DFT results

compound, symmetry, case, experimental value, method, remark, result
C8 Mo15 Y1, "P1, No. 1", -, -, r2SCAN meta-GGA, -, magnetic moment 0.00 μB/atom
Al6 As4 Se4 Zn1, "Pm, No. 6", -, -, r²SCAN+rVV10, -, mean atomic volume 23.5 Å^3/atom
Ge3 O8 Zn2, "Pmn2₁, No. 31", -, "Ge3 O8 Zn2 (ordered spinel, P4332): density = 5.72 g/cm³ (X-ray density)", r2SCAN meta-GGA, -, density 6.10 g/cm³; energy relative to competing phases 59 meV per atom; cohesive energy 4.59 eV atom⁻¹
Al1 Be1 Cu1 Hg1 Te4, "I4̄, No. 82", (110) face, -, r²SCAN+rVV10, may be polar, specific surface energy 0.50 J/m^2
Cd2SiO4, Pnma, -, -, HSE06 hybrid DFT, -, theoretical band-gap energy 3.35 eV
Li7BaBi, P3m1, -, -, GGA-PBEsol, -, mean atomic volume 24.8 Å^3/atom
Hf3 Ni3 Sb4, "I4̄3d, No. 220", -, -, r2SCAN meta-GGA, -, mean atomic volume 18.4 Å^3/atom
B3 Ba4 Ca1 K1 O9 Te1, "I4/mcm, No. 140", -, -, r2SCAN meta-GGA, -, magnetic moment 0.00 μB/atom
Ba1 Bi1 In1 S4 Se1 Sr1, "Cmc2₁, No. 36", -, -, r²SCAN+rVV10, -, shear modulus of elasticity 24 GPa; Young's modulus (Y) 61 GPa
Br1 C1 Th2, "R3̄m, No. 166", -, -, r²SCAN+rVV10, with spin-orbit coupling, energy relative to competing phases 31 meV per atom
Ba2 H2 Pt1, "Pnma, No. 62", non-spin-polarized, -, r2SCAN meta-GGA, -, density 6.43 g/cm³; cohesive energy 3.52 eV atom⁻¹
Ca1 Er4 Sb4 Te1, "I4/mmm, No. 139", hydrogen in an interstitial position (Hᵢ), -, r2SCAN meta-GGA, in a cell of 20 atoms, binding energy (BE) of one additional H atom -1.05 eV; volume occupied by a single inserted H atom 1.1 Å^3
Ca1 Hf2 Li2 N4, "R3̄m, No. 166", -, -, r2SCAN meta-GGA, -, shear modulus of elasticity 134 GPa; Young's modulus (Y) 316 GPa
NbNi5, F-43m, -, -, r2SCAN meta-GGA, -, compression modulus 229 GPa
CuTiVS4, Pmma, -, -, r2SCAN meta-GGA, -, mean atomic volume 17.5 Å^3/atom
Y2CoIn, P4/mmm, -, -, r2SCAN meta-GGA, -, mean atomic volume 23.1 Å^3/atom
Ga2 In1 S3, "C2/c, No. 15", -, -, r²SCAN+rVV10, -, compression modulus 34 GPa
KGaSe2, I4/mcm, -, -, "the study of doping limits (r²SCAN+rVV10, against HSE06's band edges)", -, "p-type Fermi-level pinning energy above the valence-band maximum -0.54 eV; EC − EF at the n-type doping limit 0.79 eV; max(n-type doping limit below CBM, p-type doping limit above VBM) 0.79 eV"
ZnSc2Se4, Pnma, -, -, r²SCANh, -, mean atomic volume 23.7 Å^3/atom
Cu1 Ga1 Se2, "P2/m, No. 10", (001) face, -, r²SCAN+rVV10, -, E_vac − E_VBM 5.08 eV
As1 Hg1 Sb1, "R3m, No. 160", -, -, r²SCAN+rVV10, -, magnetic moment 0.00 μB/atom
Cs1 Gd1 Pb14 S16, "P4/mmm, No. 123", -, -, r²SCAN+rVV10, -, ΔHf -0.81 eV atom⁻¹
Ca7Mg16BeF48, Pm, -, -, r²SCAN0, -, ΔHf -3.97 eV atom⁻¹
2H-AlN, -, (101̄0) face, -, r²SCAN+rVV10, -, specific surface energy 2.62 J/m^2
Mn1 O6 Sr2 Ti1, "P4/mmm, No. 123", -, -, GGA-PBEsol, -, ΔHf -2.82 eV atom⁻¹
O9 Pb3 V2, "P2₁/m, No. 11", element: O, -, r²SCAN+U, -, energy to create one oxygen vacancy on a crystal facet 1.32 eV
Ba3(O2)7, C2/m, -, -, r²SCAN+rVV10, -, magnetic moment 0.00 μB/atom
F1 K8 O23 Pd1 Ta7, "P4mm, No. 99", -, -, r²SCANh, -, ΔHf -2.71 eV atom⁻¹
Ruddlesden–Popper Sr₃Sn₂O₇, "Cmc2₁, No. 36", (100) face, -, r2SCAN meta-GGA, -, E_vac − E_VBM 4.36 eV
Ag1 As1 Na2, "Cmcm, No. 63", -, -, HSE06 hybrid DFT, -, theoretical minimum vertical gap between the valence and conduction bands 1.25 eV
As2 Ca15 Mg6 S12 Sb4, "C2/m, No. 12", "neutral vacancy on the sulfur sublattice (VS), sulfur-rich environment", -, r²SCAN+rVV10, -, formation enthalpy 5.37 eV
B3 Cr4 N1, "Cmcm, No. 63", -, -, r2SCAN meta-GGA, -, density 6.28 g/cm³; energy relative to competing phases 51 meV per atom; cohesive energy 5.17 eV atom⁻¹; N(EF) 0.48 per eV per atom